Simulation summary

formula	space group	system	theory	remark	lattice thermal conductivity along the most conductive direction at 300 K (BTE, r2SCAN) [W/m·K]	Tr(κL)/3 of the isotopically pure material at 300 K (BTE, r2SCAN functional) [W/m·K]	κ_lat along the a axis at 300 K from the phonon Boltzmann equation in r2SCAN [W/m·K]	lattice contribution to the thermal conductivity along b at 300 K (Boltzmann transport, r2SCAN meta-GGA) [W/m·K]	lattice thermal conductivity along the c axis at 300 K (BTE, r2SCAN) [W/m·K]
Cr3MoO6	R3, no. 146	temperature: 300	DFT-r2SCAN	without scattering by spins	30.56	27.04	24.04	24.04	30.56